V2H (C222) by PET-OMAD-S (machine-learned potential) (remark: without LO-TO splitting) => highest Γ-point phonon frequency 1534 cm^-1
Zn4Cs4As3P (Imm2) by DFT-PBEsol (remark: doubtful) => average electron effective mass 0.34 mₑ